formula & space group & system & functional & result \\
\hline
AlIn3AsSb3 & Cm & - & GGA-PBEsol & bulk elastic modulus 48 GPa \\
Y2CuO2 & I4/mmm, no. 139 & - & LDA & V/N 16.5 A^3/atom \\
PdCu2 & C2/m, no. 12 & -1.2% [100] uniaxial strain & MEAM (force field) & V/N 12.2 A^3/atom \\
NaBe4As3 & P4/mmm, no. 123 & - & SCAN & theoretical E_g^dir 1.212 eV \\